| crystal | space group | case | method | remark | result |
|---|---|---|---|---|---|
| intermetallic TiAgCu4 | No. 216 | neutral vacant Cu site (VCu), 24-atom cell | HSE06 | - | N(E) within ~0.4 eV of E_F 0.411 states/eV per atom |
| intermetallic Ca3YAu4 | No. 229 | Na dopant on a Ca site (NaCa), 1 in 12 | WC | - | N(E) within ~0.4 eV of E_F 0.627 states/eV per atom |
| Ti6GaSi | P-6m2 | Ge substituting for Si, 1 in 6 | LDA | - | N(E) within ~0.4 eV of E_F 1.024 states/eV per atom |
| intermetallic TiTa2W8 | No. 12 | - | PBEsol | - | N(E) within ~0.4 eV of E_F 0.533 states/eV per atom; G_H 113.1 GPa; Hill Young's modulus E_H 298.8 GPa; Poisson's ratio (Hill) 0.321; longitudinal sound speed in the polycrystalline material 4.905 km s⁻¹; transverse elastic wave velocity in the polycrystal 2.518 km s⁻¹ |
| intermetallic MgZr9In2 | No. 123 | Ca dopant on a Mg site (CaMg), 1 in 4 | PBEsol | - | N(E) within ~0.4 eV of E_F 0.992 states/eV per atom |
| IrAu8 | I4/mmm | Cu substituting for Au (next to 11 Au and 1 Ir), 12.5% Cu | HISS | - | N(E) within ~0.4 eV of E_F 0.359 states/eV per atom |
| Nb4B2SnSe | No. 38 | - | r²SCAN | doubtful: the average over energy may be far from the value at the Fermi level itself, and can even change the other way | N(E) within ~0.4 eV of E_F 0.384 states/eV per atom |
| L12 NbRh3 | - | - | r2SCAN+SOC | - | N(E) within ~0.4 eV of E_F 0.582 states/eV per atom |
| intermetallic NbNiSn | No. 194 | - | PBEsol | - | N(E) within ~0.4 eV of E_F 0.863 states/eV per atom |
| Cr3HfTi2N6 (chromium hafnium titanium nitride) | No. 156 | neutral vacant N site (VN) (site 2 of 6), 48-atom cell | r2SCAN+rVV10 | - | N(E) within ~0.4 eV of E_F 0.308 states/eV per atom; electron spin polarization in an energy window around E_F 1.77 %; total magnetic moment per cell 30.98 Bohr magnetons; maximum local spin moment 2.555 Bohr magnetons |
| W2Mo7Pt3 | Pm | neutral Mo vacancy (site 3 of 4), 24-atom cell | HSE03 | - | N(E) within ~0.4 eV of E_F 0.722 states/eV per atom |
| permingeatite (Cu3SbSe4) | - | Pb dopant on a Cu site (PbCu) (site 2 of 2), 16.7% Pb | r²SCAN | - | N(E) within ~0.4 eV of E_F 0.531 states/eV per atom |